rev-vdW-DF2//r2SCAN+rVV10 gives the reaction O-[C8H11O2Si]* + Hf(NMe2)4 → O-Hf(NMe2)3* + [C8H11O2Si]NMe2 (Hf(NMe2)4 = tetrakis(dimethylamido)hafnium) at a full inhibitor layer of trimethoxy(phenyl)silane (bound by SiPh(OMe)3 + H* → SiC8H11O2* + CH4O; 2.1 per nm²) on a-SiO2 (4.1 OH/nm²) (1.45 nm² supercell) (remark: not checked against measurements; one patch of a glass that a learned potential made; the slab has a lower form) an energy of the transition state with respect to the separated reactants of 0.95 eV, a ΔE‡ (from the adsorbed state) of 1.73 eV, an energy change of reaction from isolated reactants to adsorbed products of 0.19 eV and a net reaction energy with reactants and products at infinite separation of -0.37 eV. r2SCAN+rVV10 gives antipolar orthorhombic (Pbca) Hf0.5Zr0.5O2 with Ti on 37.5% of the cation sites (stress-free, one quasi-random Ti12Hf10Zr10O64 cell) an effective coordination number around O of 3.3 and a mean bond length around O of 2.081 Å. r2SCAN+rVV10//rev-vdW-DF2 predicts that the reaction SiI3N(C(CH3)(NCH3))(CH3)* → Me-amd* + SiI3* on Si-terminated MnP-type RhSi(011) (axes b < a < c) (Me-amd: N,N'-dimethylacetamidinate) (remark: the same calculation in rev-vdW-DF2 missed its lab check; a lower, chelated state may have been missed; only an estimate, as no saddle converged; a reactant or product has no intact minimum; further bonds break past the saddle) has an energy barrier for the surface reaction from the adsorbed initial state of 0.77 eV. r2SCAN+rVV10 gives CoCp2 adsorbed on 4H-SiC(0001), with one OH on each top Si atom (undissociated, 1.02 molecules/nm²) (remark: not checked against measurements; the gap nearly closes, so it's sensitive to the cell and method; an idealized termination) an Ead (negative values indicate attraction to the surface) of -0.53 eV. r2SCAN+rVV10 on rescaled rev-vdW-DF2 geometries predicts that outdiffusion of oxygen at the IrSi(011) surface with Si termination (axes b < a < c, 1.3 O atoms/nm², from its most stable site 2.15 to 4.3 Å deep to that up to 2.15 Å deep) (remark: not checked against measurements; a whole plane shifted sideways, so it may depend on the slab's size) has an overall ΔE‡ (no ZPE correction) of 0.54 eV. PBEsol + Landauer transport predicts that the Ir-Ir contact between fcc (111) faces with interfacial H at 12.1 at/nm² (lower layer first, close-packed directions parallel, aligned electrodes) (remark: the same calculation in r2SCAN missed its lab check on sharp joins of pure metals; an idealized interface) has a RA of 0.279 fΩ m², a mean electron reflection probability of 34.6 % and a ballistic Landauer conductance per unit area of 1.239 ×10¹⁵ S/m². ωB97M-V//ωB97X-D3(BJ) gives I⁺ elimination from RuI(CO)3⁺ in vacuum to yield Ru(CO)3 (remark: not checked against measurements; includes a large, rough spin-orbit shift) a dissociation energy at 0 K of 4.95 eV. transition-state theory on r2SCAN+rVV10 predicts that the reaction Hf(NMe2)4 → C8H23HfN4* + H* (by C-H scission; Hf(NMe2)4 = tetrakis(dimethylamido)hafnium) at a full inhibitor layer of ethanol (bound by EtOH → C2H5O* + ½ H2; 5.7 per nm²) on clean Ru(0001) surface (at a gas pressure of 10 Pa, in a 1.57 nm² simulation cell) (remark: not checked against measurements; assumes that the H is carried off; the inhibitors move aside, over an unknown barrier; with estimated vibrations) has a base-10 logarithm of the per-site net rate in s⁻¹ at 150 °C, assuming no competing reactions of -15.9, a base-10 logarithm of the per-site net rate in s⁻¹ at 250 °C, assuming no competing reactions of -14.1 and a base-10 logarithm of the per-site net rate in s⁻¹ at 350 °C, assuming no competing reactions of -12.9. r2SCAN+rVV10 gives wurtzite AlN with 16.7% Zn and 16.7% Si on the cation sublattice ((0001) thin film under +2% biaxial strain, one quasirandom Al32Zn8Si8N48 supercell) (remark: not checked against measurements) a basal-plane static dielectric constant at fixed strain of 9.04 and a low-frequency dielectric constant for E ∥ c, clamped cell of 10.01. HSE06 (partly with r2SCAN force constants) + T-matrix and Boltzmann transport gives the point defect Mo(C) in diamond (carbon) (defect charge +1, spin moment 1 μB, 1×10²⁰ defects per cm³, phonon-electron scattering not included) (remark: the same calculation in r2SCAN missed its lab check on dopants that give free carriers; leaves out scattering by the defect's spin or reorientation; rough, as its electronic state depends on the k-points) a κL (300 K, defect mass perturbation only) of 599 W m⁻¹ K⁻¹ and a lattice thermal conductivity κL at room temperature including only the force-constant perturbation of the defect of 427 W m⁻¹ K⁻¹. HISS predicts that the point defect C(i) in m-hafnium dioxide (μ_tot(q = +3) = 1 μB, μ_tot(q = +2) = 0 μB, q = +2 in a metastable atomic configuration) (remark: one charge is never the lowest (negative U); such barriers missed their lab check, and real ones can be far lower) has a classical electron-capture energy barrier from the crossing of the configuration-coordinate curves, initial charge +3 of 0.46 eV and a Marcus electron-capture barrier, q = +3 of 0.30 eV. HSE06 on r2SCAN+rVV10 geometries gives t-phase ZrO2 (space group P42/nmc) with 6.25 cation% Sn (stress-free, Zr30Sn2O64 SQS supercell, one configuration) (remark: not checked against measurements) a calculated bandgap (counting any defect levels) of 5.71 eV. HSE06-D3(BJ)//r2SCAN+rVV10 gives the reaction GeH2* → GeH* + H* (decomposition of an adsorbed fragment; the group's H moves to a surface Si atom that is bonded to its site) bridging neighbouring atoms of two dimers in one row (Si and Si) on clean Si(001)-(2×1) apart from the reaction site (2.36 nm² surface cell) (remark: not checked against measurements) a reaction energy for forming the product at the most favourable site found of -0.71 eV. r2SCAN + transition-state theory with r2SCAN vibrations gives the point defect Sc(i) in ScAl in Pm-3m, No. 221 (remark: this method missed its lab check on diffusion in compounds; its lowest form is Sc on Al's site plus Al interstitial; a lower path may exist; uses lower magnetic states in which it wasn't relaxed) a log₁₀ of the defect's own diffusivity (cm²/s, not multiplied by defect concentration) at 300 °C of -13.5. optB88-vdW//rev-vdW-DF2 predicts that the elementary step Mo(HI)(NH)I3* → Mo(NH)I3* + HI* on the Mo/N termination of β-Mo2N(001) (remark: the same calculation in rev-vdW-DF2 missed its lab check; the program warned about an electronic state; only an estimate, as no saddle converged) has an energy barrier for the surface reaction from the adsorbed initial state of 0.20 eV. r2SCAN+rVV10 gives SiH2Cl2 on bare C-type (bixbyite) In2O3(111) (coverage 0.56 per nm², reacted: split into SiH2Cl (on O) and Cl (on In), 1 Si-Cl bond opened) (remark: not checked against measurements; other products may be lower) an E_ads for reactive adsorption from the gas phase (negative if exothermic) of -3.11 eV.